ordered K₀.₅Na₀.₅AgC₂N₂ (P2/m)
functional: PBE0
calculated direct gap E_g,dir: 5.376 eV